Computed values

LaPtBN(100) in P4/nmm, 7.6 Å film / HSE / D(E) averaged from about 0.2 eV below to about 0.2 eV above E_F: 0.348 states/eV per atom
Ca2PtAu(110) in P4/mmm, 7.4 Å film / HSE03 (remark: doubtful) / D(E) averaged from about 0.2 eV below to about 0.2 eV above E_F: 0.276 states/eV per atom
ScNbC2 in P63/mmc, (11-20) surface, 8.0 Å film / HSE / D(E) averaged from about 0.2 eV below to about 0.2 eV above E_F: 0.345 states/eV per atom
SnAs, (110) film, about 12 Å thick, with Si for the outermost Sn / GGA-PBEsol (remark: doubtful) / D(E) averaged from about 0.2 eV below to about 0.2 eV above E_F: 0.372 states/eV per atom
Ta6Ru5Rh, slab model of the (100) surface, about 12 Å thick ({110} on the underlying tetragonal axes) / GGA-PBEsol / D(E) averaged from about 0.2 eV below to about 0.2 eV above E_F: 0.911 states/eV per atom
Sc5ZrIn4(110) in P4/mmm, 7.0 Å film / DFT-LDA / D(E) averaged from about 0.2 eV below to about 0.2 eV above E_F: 1.180 states/eV per atom
scheelite SmVO4(001), 11.3 Å film / GGA-PBEsol / D(E) averaged from about 0.2 eV below to about 0.2 eV above E_F: 1.252 states/eV per atom / spin polarization near the Fermi level: 100 % / maximum site-projected spin moment: 4.943 μB
Nb2C in P-3m1, (11-20) surface, 7.8 Å film / optB88-vdW / D(E) averaged from about 0.2 eV below to about 0.2 eV above E_F: 0.616 states/eV per atom
CuP4 in P2_1/c / r²SCAN / D(E) averaged from about 0.2 eV below to about 0.2 eV above E_F: 0.324 states/eV per atom
In6AsSb5 in Amm2, (010) surface, 8.9 Å film / GGA-PBEsol / D(E) averaged from about 0.2 eV below to about 0.2 eV above E_F: 0.481 states/eV per atom
MnAl2Ge, slab model of the (001) surface, about 8 Å thick (on the ordered crystal's own axes), with Tl for the outermost Al / HSE / D(E) averaged from about 0.2 eV below to about 0.2 eV above E_F: 0.292 states/eV per atom / spin polarization near the Fermi level: -9.53 % / maximum site-projected spin moment: 3.599 μB
NbCo3(0001) in R-3m, 20.5 Å film / r²SCAN / D(E) averaged from about 0.2 eV below to about 0.2 eV above E_F: 0.511 states/eV per atom / spin polarization near the Fermi level: -61.31 % / maximum site-projected spin moment: 1.459 μB
Ni3P(001) in Cmcm, 6.6 Å film / HSE / D(E) averaged from about 0.2 eV below to about 0.2 eV above E_F: 0.362 states/eV per atom
TaRh2Al, slab model of the (110) surface, about 10 Å thick, with Sn for the outermost Al / N12 / D(E) averaged from about 0.2 eV below to about 0.2 eV above E_F: 0.589 states/eV per atom
Sc2O(101) in I4_1/amd, 11.9 Å film / HSE12s / D(E) averaged from about 0.2 eV below to about 0.2 eV above E_F: 0.604 states/eV per atom
SrNi2Ga2, slab model of the (101) surface, about 12 Å thick (on the ordered crystal's own axes), with Al for the outermost Ga / HSE / D(E) averaged from about 0.2 eV below to about 0.2 eV above E_F: 0.397 states/eV per atom
NbVMo2B4(010) in Amm2, 7.9 Å film / GGA-PBEsol / D(E) averaged from about 0.2 eV below to about 0.2 eV above E_F: 0.768 states/eV per atom
Ti2Cu3Al in Cmmm, (010) surface, 6.3 Å film / AM05 / D(E) averaged from about 0.2 eV below to about 0.2 eV above E_F: 1.075 states/eV per atom / spin polarization near the Fermi level: 2.90 % / maximum site-projected spin moment: 0.363 μB
Zr2Co2Sn, slab model of the (100) surface, about 11 Å thick (on the ordered crystal's own axes) / SOGGA / D(E) averaged from about 0.2 eV below to about 0.2 eV above E_F: 0.732 states/eV per atom
ZnInF6(11-20) in R-3, 10.5 Å film / DFT-LDA / D(E) averaged from about 0.2 eV below to about 0.2 eV above E_F: 1.078 states/eV per atom
Ta2Co in I4/mcm / HSE / D(E) averaged from about 0.2 eV below to about 0.2 eV above E_F: 0.643 states/eV per atom
V4InC2Sb in P-6m2, (11-20) surface, 4.6 Å film / HSE / D(E) averaged from about 0.2 eV below to about 0.2 eV above E_F: 0.476 states/eV per atom
WSi2C3 in Imm2 / EV93 / D(E) averaged from about 0.2 eV below to about 0.2 eV above E_F: 0.427 states/eV per atom
Fe3CoNi in R3m, (11-20) surface, 7.4 Å film / r²SCAN (remark: not the ground state) / D(E) averaged from about 0.2 eV below to about 0.2 eV above E_F: 0.754 states/eV per atom / spin polarization near the Fermi level: -64.84 % / maximum site-projected spin moment: 3.157 μB
TaNbMoP3 in Cm, (010) surface, 4.9 Å film / AM05 / D(E) averaged from about 0.2 eV below to about 0.2 eV above E_F: 0.464 states/eV per atom
CoPt5Ni4(110) in P4/mmm, 5.7 Å film / HSE / D(E) averaged from about 0.2 eV below to about 0.2 eV above E_F: 0.320 states/eV per atom / spin polarization near the Fermi level: -41.07 % / maximum site-projected spin moment: 2.537 μB
Sc3Pd2 in P4/mbm, (100) surface, 10.9 Å film / GGA-PBEsol / D(E) averaged from about 0.2 eV below to about 0.2 eV above E_F: 1.150 states/eV per atom
PdNiAuIn2(11-20) in P3m1, 8.8 Å film / HISS / D(E) averaged from about 0.2 eV below to about 0.2 eV above E_F: 0.304 states/eV per atom
YTi2Rh3 in P4/mmm, (101) surface, 8.8 Å film / r²SCAN+SOC / D(E) averaged from about 0.2 eV below to about 0.2 eV above E_F: 0.750 states/eV per atom
MAX-phase V2GaC(10-10), 10.0 Å film / r²SCAN+SOC / D(E) averaged from about 0.2 eV below to about 0.2 eV above E_F: 0.730 states/eV per atom
Ba2SrCa in R3m / r²SCAN+SOC / D(E) averaged from about 0.2 eV below to about 0.2 eV above E_F: 1.321 states/eV per atom / mean Fermi velocity ⟨v_F⟩: 2.367 10⁵ m/s
AgInSn2 in P4/mmm, (110) surface, 4.7 Å film / r²SCAN+SOC / D(E) averaged from about 0.2 eV below to about 0.2 eV above E_F: 0.595 states/eV per atom